Computed values

The reaction O-H* + Ru(EtCp)(NC4H4) → O-Ru(NC4H4)* + EtCpH (Ru(EtCp)(NC4H4) = (ethylcyclopentadienyl)(pyrrolyl)ruthenium) on amorphous SiO$_{2}$ with 4.1 OH/nm² (lateral cell area 1.45 nm², under 10 Pa of gas) was studied in transition-state theory on r²SCAN+rVV10 (remark: this method missed its lab check on sticking probabilities; a lower path may exist; one patch of a glass that a learned potential made; the adsorbed and transition states count from slightly different forms of the surface; the reference surface relaxed to a lower form; the slab has a lower form; with estimated vibrations), where its log10 of the first-order pre-exponential factor for reaction of the adsorbed species in s⁻¹ at 250 °C equals 12.6 and its log k (base 10, k in s⁻¹) for the surface reaction from the adsorbed state at 250 °C equals -5.6.

Within transition-state theory on r²SCAN+rVV10, the reaction Ti(NMe2)4 → Ti(NMe2)3* + NMe2* (Ti(NMe2)4 = tetrakis(dimethylamido)titanium) at a full inhibitor layer of aniline (bound by aniline → C6H6N* + ½ H2; 1.9 per nm²) on Ru(0001) (clean surface) (lateral cell area 1.57 nm², under 10 Pa of gas) (remark: not checked against measurements; from a constrained structure, not a true saddle; with estimated vibrations) is found to have a log10 of the first-order pre-exponential factor for reaction of the adsorbed species in s⁻¹ at 250 °C of 8.1 and a log k (base 10, k in s⁻¹) for the surface reaction from the adsorbed state at 250 °C of -3.2.